DFT results

AgMg (space group No. 166), neutral Ag-on-Mg antisite defect, 32-atom cell, Mg-rich | PBE (remark: doubtful: it includes the strain energy of another functional's geometry) | formation enthalpy 0.01 eV
Tl4CdOCl4 (space group I4/mmm), neutral H interstitial, 30-atom cell, from the pure elements | WC (remark: doubtful: it includes the strain energy of another functional's geometry) | formation enthalpy 0.60 eV
TaTiSi$_2$ (space group No. 166), neutral Ta-on-Ti antisite defect, 28-atom cell, from the pure elements | MACE-MPA-0 (machine-learned potential) | formation enthalpy 0.77 eV
In$_7$Te$_{10}$ (space group No. 155), neutral In vacancy (site 3 of 3), 34-atom cell, In-rich | PET-OMat-S (machine-learned potential) | formation enthalpy 1.83 eV
Ru$_3$Sb (space group No. 221), neutral Ru-on-Sb antisite defect, 32-atom cell, Sb-rich | PBEsol | formation enthalpy -2.07 eV
Cu$_2$As (space group No. 129), neutral As vacancy, 24-atom cell, Cu-rich | PBEsol | formation enthalpy 1.54 eV
C15 V$_2$Ta, neutral Ta vacancy, 24-atom cell, Ta-rich | r²SCAN+SOC (remark: doubtful: it includes the strain energy of another functional's geometry) | formation enthalpy 5.91 eV
NbYO$_4$ (space group No. 13), neutral H interstitial, 24-atom cell, from the pure elements | PBEsol | formation enthalpy 1.59 eV
Sc3InAl2N6 (space group P4mm), neutral Al-on-In antisite, 48-atom cell, from the pure elements | PBE | formation enthalpy -3.15 eV
Li$_6$SiWS$_8$ (space group No. 111), neutral S vacancy (4-fold site), 32-atom cell, from the pure elements | PET-OMat-S (machine-learned potential) | formation enthalpy 1.65 eV
ordered Ga$_{0.5}$Al$_{0.5}$P (space group No. 115), neutral P vacancy, 32-atom cell, from the pure elements | PET-OMat-S (machine-learned potential) | formation enthalpy 3.46 eV
VTiO$_4$ (space group No. 65), neutral Ti vacancy, 24-atom cell, from the pure elements | PBEsol | formation enthalpy 7.91 eV